Calculated properties

WZrS₃Se, 2D form, at the lattice parameters of WMoS₃Se by LDA (remark: doubtful) -> work function 5.78 eV